First-principles data

Compound, Case, Theory, Remark, Result
the aqueous cleavage of the Cd-S bond of Cd(OH)(H2O)2-SH (a cluster model of CdS) by acid hydrolysis with H3O⁺, "3 further explicit waters, etchant at 1 mol/L, hydrolysis", r²SCAN-D4/SMD//B3LYP-D4, "this method missed its lab check; the metal has fewer neighbors than in many solids, so may react far more easily than its film; the metal may hold too few waters; ωB97M-V's barriers on metals are below measured ones", "ΔG‡(25 °C, largest rise from reactants or any earlier minimum) 52.3 kJ mol⁻¹; log10 of the Eyring rate constant per bond (s⁻¹) at 25 °C and 1 M etchant 3.6"
attack by OH⁻(aq) on the SiON model cluster Si(OH)3-OSi(NH2)3 with rupture of the Si–O bond, "3 additional explicit H₂O, etchant at 1 mol L⁻¹, associative reaction path", PBE0-D3(BJ)/SMD//B3LYP-D4, this method missed its lab check, "ΔG‡(25 °C, largest rise from reactants or any earlier minimum) 64.5 kJ mol⁻¹; log10 of the Eyring rate constant per bond (s⁻¹) at 25 °C and 1 M etchant 1.5"
Si-O bond cleavage in the borosilicate glass cluster model Si(OH)3-OB(OH)2 by HF together with HCl in aqueous solution, "explicit solvation by 3 extra waters, 1 molar etchant in preassociated form, associative channel", LC-ωPBE-D3(BJ)/SMD//B3LYP-D4, this method missed its lab check, "ΔG‡(25 °C, largest rise from reactants or any earlier minimum) 56.9 kJ mol⁻¹; decadic logarithm of the Eyring–Polanyi rate per bond in s⁻¹ at 25 °C with the pre-formed etchant complex at 1 mol dm⁻³ 2.8"
the aqueous cleavage of the Si-Si bond of SiH3-SiH3 (a cluster model of silicon) by water, "4 further explicit waters, in pure water, associative path", ωB97M-V/C-PCM//B3LYP-D4, this method missed its lab check, "ΔG‡(25 °C, largest rise from reactants or any earlier minimum) 140.3 kJ mol⁻¹; log10(k_Eyring/s⁻¹) per bond at 25 °C in pure water -11.8"
the aqueous oxidation of the Si-Si bond of Si(OH)3-Si(SiH3)2GeH3 (a cluster model of SiGe) by HO2⁻, "3 further explicit waters, etchant at 1 mol/L, multistep oxidation", ωB97M-V/SMD//B3LYP-D4, this method missed its lab check, "ΔG‡(25 °C, largest rise from reactants or any earlier minimum) 40.0 kJ mol⁻¹; log10 of the Eyring rate constant per bond (s⁻¹) at 25 °C and 1 M etchant 5.8; log10 of the dilute-limit bimolecular TST rate constant per bond in M⁻¹ s⁻¹ at 25 °C 8.8"
Mo–O bond cleavage in MoO2(OH)-OMoO2OH (a cluster model of MoO3) by OH⁻ in aqueous solution, "with 2 extra water molecules treated explicitly, 1 mol L⁻¹ etchant, via hydrolysis", r²SCAN-D4/SMD//B3LYP-D4, "this method missed its lab check; the metal has fewer neighbors than in many solids, so may react far more easily than its film; the metal may hold too few waters; ωB97M-V's barriers on metals are below measured ones; forms with a further bridge, which can be much lower, were left out", "ΔG‡(25 °C, largest rise from reactants or any earlier minimum) 34.7 kJ mol⁻¹; log10 of the Eyring rate constant per bond (s⁻¹) at 25 °C and 1 M etchant 6.7"
aqueous cleavage of the Al-O bond of [Al(OH)3-OSi(OH)3]⁻ (a cluster model of a silicate of Al) by water, "3 extra explicit H2O, pure water, hydrolysis reaction", ωB97M-V/SMD//B3LYP-D4, "this method missed its lab check; the metal has fewer neighbors than in many solids, so may react far more easily than its film; the metal may hold too few waters; ωB97M-V's barriers on metals are below measured ones; forms with a further bridge, which can be much lower, were left out", "ΔG‡(25 °C, largest rise from reactants or any earlier minimum) 55.2 kJ mol⁻¹; log10(k_Eyring/s⁻¹) per bond at 25 °C in pure water 3.1"
"Si nitride Si-N scission by HF (SiF3-N(SiH3)2 cluster, aqueous phase)", "6 additional explicit waters, etchant concentration 1 mol/L, associative mechanism, alternative to the lowest-energy path located", ωB97M-V/SMD//B3LYP-D4, "this method missed its lab check; rough, as a constrained structure stands in for a saddle; ωB97M-V's Si-N barriers are far below those from measured etch rates", "ΔG‡(25 °C, largest rise from reactants or any earlier minimum) 37.9 kJ mol⁻¹"